Calculated properties

| Compound | Space group | Functional | Result | lab value |
|---|---|---|---|---|
| Ga<sub>6</sub>N<sub>5</sub>P | Cm | GFN1-xTB (tight binding) | shear modulus (VRH average) 45.42 GPa; polycrystalline Young's modulus (Hill) 115.9 GPa | - |
| In<sub>3</sub>Au<sub>3</sub>Sb<sub>2</sub> | Pmm2 | MACE-MPA-0 (machine-learned potential) | shear modulus (VRH average) 7.99 GPa; polycrystalline Young's modulus (Hill) 22.79 GPa; ν (Hill average) 0.427; aggregate compressional wave velocity V<sub>P</sub> 2.595 km s⁻¹; transverse acoustic velocity v<sub>T</sub> in polycrystalline form 0.926 km s⁻¹; Debye temperature from elastic constants 105.3 K | - |
| In<sub>2</sub>Ag<sub>9</sub>Sb | P2/m | MACE-MPA-0 (machine-learned potential) | shear modulus (VRH average) 17.46 GPa; polycrystalline Young's modulus (Hill) 48.38 GPa; ν (Hill average) 0.386; aggregate compressional wave velocity V<sub>P</sub> 3.153 km s⁻¹; transverse acoustic velocity v<sub>T</sub> in polycrystalline form 1.359 km s⁻¹; Debye temperature from elastic constants 170.2 K | - |
| beta-tin nitride | - | SevenNet-l3i5 (machine-learned potential) | shear modulus (VRH average) 36.03 GPa; polycrystalline Young's modulus (Hill) 97.00 GPa; energy difference ΔE with respect to the Fd-3m phase 99.33 meV/atom; ν (Hill average) 0.346; theoretical Vickers hardness (H<sub>v</sub>, empirical model) 5.441 GPa; aggregate compressional wave velocity V<sub>P</sub> 5.216 km s⁻¹ | Sn3N4 (γ, spinel, Fd-3m): shear modulus 64 GPa (nanoindentation), Vickers hardness 11 GPa |